Crystal, System, Functional, Remark, Result
gas-phase ligand exchange Pt(acac)2 + SiH(CH3)3 → PtH(acac) + Si(CH3)3(OC(CH3)(CHC(CH3)(O))), acac: acetylacetonate, ωB97M-V//ωB97X-D3(BJ), not checked against measurements, enthalpy of the singlet transition state for step 1 of 2 relative to the separated reactants at 298 K 99.4 kJ/mol
gas-phase ligand exchange Ir(acac)(cod) + TiCl4 → Ir(cod)Cl + Ti(acac)Cl3, "acac: acetylacetonate, cod: 1,5-cyclooctadiene", PW6B95-D3(BJ)//ωB97X-D3(BJ), not checked against measurements, enthalpy of the singlet transition state for step 1 of 2 relative to the separated reactants at 298 K -26.6 kJ/mol
the gas-phase ligand exchange MoO2(CH3)Cl + Al(CH3)3 → MoO2(CH3)2 + Al(CH3)2Cl, -, PBE0-D3(BJ)//ωB97X-D3(BJ), "not checked against measurements; the saddle lies below the separated products; part of the path wasn't followed, so the barrier may be higher", "ΔH‡ (298 K, singlet, vs. separated reactants) -44.9 kJ/mol"
the gas-phase reaction CoCp2 + Si(NH2)4 → Co(NH2)Cp + Si(NH2)3(cyclo[CHCHCHCHCH]), second reactant: a molecular model of an amino group; surface modeled: silicon nitride, r2SCAN-D4//ωB97X-D3(BJ), "not checked against measurements; DFT didn't confirm the whole path; the saddle lies below the separated products; another of the model's groups binds in the highest saddle, which may lie too low; part of the path wasn't followed, so the barrier may be higher", "transition-state enthalpy at 298 K (relative to the separated reactants, doublet path) 133.4 kJ/mol"
gas-phase ligand exchange Rh(hfac)(CO)₂ + AlCl₃ → RhCl(CO)₂ + Al(hfac)Cl₂, hfac: hexafluoroacetylacetonate, PBE0-D3(BJ)//ωB97X-D3(BJ), not checked against measurements, enthalpy of the singlet transition state for step 1 of 2 relative to the separated reactants at 298 K -71.9 kJ/mol
gas-phase ligand-exchange reaction HfCl₄ + SiF₄ → HfCl₃F + SiClF₃, -, PBE0-D3(BJ)//ωB97X-D3(BJ), "not checked against measurements; part of the path wasn't followed, so the barrier may be higher", "ΔH‡ (298 K, singlet, vs. separated reactants) 65.3 kJ/mol"
gas-phase silyl group transfer between RhCl(PF₃)₂ and SiHCl₃ producing Rh(SiCl₃)(PF₃)₂ and HCl, -, ωB97M-V//ωB97X-D3(BJ), not checked against measurements, enthalpy of the singlet transition state for step 2 of 2 relative to the separated reactants at 298 K -6.8 kJ/mol
gas-phase ligand-exchange reaction WO₂Cl₂ + BBr₃ → WO₂BrCl + BBr₂Cl, -, r2SCAN-D4//ωB97X-D3(BJ), not checked against measurements, enthalpy of the singlet transition state for step 1 of 2 relative to the separated reactants at 298 K 34.8 kJ/mol
gas-phase ligand-exchange reaction PtF₆ + SiH₂Cl₂ → PtClF₅ + SiH₂ClF, -, PW6B95-D3(BJ)//ωB97X-D3(BJ), not checked against measurements; a lower saddle may exist; strong spin-orbit coupling is left out, enthalpy of the transition state at 298 K relative to the separated reactants for step 2 of 2 on the triplet pathway -51.5 kJ/mol
gas-phase ligand exchange Rh(MeCp)(chd) + AlCl3 → Rh(chd)Cl + Al(MeCp)Cl2, "chd: 1,3-cyclohexadiene", PBE0-D3(BJ)//ωB97X-D3(BJ), not checked against measurements; one step's saddle wasn't found in DFT, enthalpy of the singlet transition state for step 1 of 2 relative to the separated reactants at 298 K -23.8 kJ/mol
gas-phase silyl group transfer between IrCl₃ and SiH₂Cl₂ producing Ir(SiHCl₂)Cl₂ and HCl, -, PW6B95-D3(BJ)//ωB97X-D3(BJ), not checked against measurements; strong spin-orbit coupling is left out, enthalpy of the transition state at 298 K relative to the separated reactants for step 2 of 2 on the triplet pathway -50.9 kJ/mol
homogeneous gas reaction in which IrCl₃ oxidatively adds SiH₂Cl₂ to afford IrH(SiHCl₂)Cl₃, -, ωB97M-V//ωB97X-D3(BJ), this method missed its lab check on activation energies; strong spin-orbit coupling is left out, enthalpy of the transition state at 298 K relative to the separated reactants for step 1 of 2 on the triplet pathway -40.7 kJ/mol
gas-phase ligand exchange VOCl3 + Al(N(CH3)2)3 → VO(N(CH3)2)Cl2 + Al(N(CH3)2)2Cl, -, PBE0-D3(BJ)//ωB97X-D3(BJ), not checked against measurements; one step's saddle wasn't found in DFT, enthalpy of the singlet transition state for step 1 of 2 relative to the separated reactants at 298 K -45.9 kJ/mol
the gas-phase ligand exchange Ir(Me-amd)(CO)2 + SiH3N(CH3)2 → Ir(N(CH3)2)(CO)2 + SiH3N(C(CH3)(NCH3))(CH3), "Me-amd: N,N'-dimethylacetamidinate", ωB97M-V//ωB97X-D3(BJ), not checked against measurements; a far lower saddle may exist, enthalpy of the singlet transition state for step 2 of 2 relative to the separated reactants at 298 K 60.1 kJ/mol
gas-phase ligand exchange Ru(MeCp)2 + Al(CH3)3 → Ru(MeCp)(CH3) + Al(MeCp)(CH3)2, -, r2SCAN-D4//ωB97X-D3(BJ), not checked against measurements; one step's saddle wasn't found in DFT, enthalpy of the singlet transition state for step 1 of 2 relative to the separated reactants at 298 K 125.7 kJ/mol
the gas-phase ligand exchange Rh(hfac)(CO)2 + Si2H6 → RhH(CO)2 + CF3C(O)CHC(CF3)OSiH2SiH3, hfac: hexafluoroacetylacetonate, PBE0-D3(BJ)//ωB97X-D3(BJ), not checked against measurements, enthalpy of the singlet transition state for step 1 of 2 relative to the separated reactants at 298 K 49.8 kJ/mol
gas-phase ligand-exchange reaction ZrF₄ + SiH₂Cl₂ → ZrHF₃ + SiHCl₂F, -, r2SCAN-D4//ωB97X-D3(BJ), not checked against measurements, enthalpy of the singlet transition state for step 1 of 2 relative to the separated reactants at 298 K 62.8 kJ/mol
the gas-phase ligand exchange Co(CH2CHCH2)(CO)3 + TiCl4 → CoCl(CO)3 + Ti(CH2CHCH2)Cl3, -, ωB97M-V//ωB97X-D3(BJ), not checked against measurements, enthalpy of the singlet transition state for step 1 of 2 relative to the separated reactants at 298 K 81.6 kJ/mol
the gas-phase protolysis Sc(Me-amd)Cp2 + HCl → ScCp2Cl + HMe-amd, "HMe-amd: N,N'-dimethylacetamidine, Me-amd: N,N'-dimethylacetamidinate", ωB97M-V//ωB97X-D3(BJ), this method missed its lab check on activation energies, enthalpy of the singlet transition state for step 1 of 2 relative to the separated reactants at 298 K -38.1 kJ/mol
the gas-phase ligand exchange Ir(Me-amd)(CO)2 + Zn(C2H5)2 → Ir(C2H5)(CO)2 + Zn(Me-amd)(C2H5), "Me-amd: N,N'-dimethylacetamidinate", PBE0-D3(BJ)//ωB97X-D3(BJ), "not checked against measurements; DFT didn't confirm the whole path; the saddle lies below the separated products; part of the path wasn't followed, so the barrier may be higher", "ΔH‡ (298 K, singlet, vs. separated reactants) 1.4 kJ/mol"
the gas-phase ligand exchange TaH3Cp2 + AlCl3 → TaH3CpCl + AlCpCl2, -, PW6B95-D3(BJ)//ωB97X-D3(BJ), not checked against measurements, enthalpy of the singlet transition state for step 1 of 2 relative to the separated reactants at 298 K 76.8 kJ/mol
gas-phase protolysis Pt(MeCp)(CH3)3 + HBr → Pt(MeCp)(CH3)2Br + CH4, -, PW6B95-D3(BJ)//ωB97X-D3(BJ), the same calculation in ωB97M-V missed its lab check on activation energies, enthalpy of the singlet transition state for step 1 of 2 relative to the separated reactants at 298 K 82.4 kJ/mol
ligand exchange Co(acac)2 + SiH₂I₂ → Co(acac)I + SiH₂IOC(CH₃)(CHC(CH₃)(O)) in the gas phase, acac: acetylacetonate, PW6B95-D3(BJ)//ωB97X-D3(BJ), not checked against measurements, "transition-state enthalpy at 298 K relative to the separated reactants, quartet path, step 1 of 2 -1.6 kJ/mol"
gas-phase ligand exchange Ir(acac)(cod) + AlCl3 → Ir(cod)Cl + Al(acac)Cl2, "acac: acetylacetonate, cod: 1,5-cyclooctadiene", ωB97M-V//ωB97X-D3(BJ), not checked against measurements; a lower saddle may exist, enthalpy of the singlet transition state for step 1 of 2 relative to the separated reactants at 298 K -24.2 kJ/mol